{"compound": "Ca36N11HTe18", "space_group": "P1", "method": "HSEsol", "formation enthalpy [eV/atom]": -1.42}